crystal, space group, functional, hole mass (harmonic mean over directions) [m_e], shear modulus (Hill average) [GPa], Young's modulus (Hill average) [GPa], elastic constant C11 [GPa], elastic constant C12 [GPa]
tetragonal Cs2MgPbS4, I-42m, PBEsol+D3, 0.666, 13.31, 34.03, 47.68, 10.14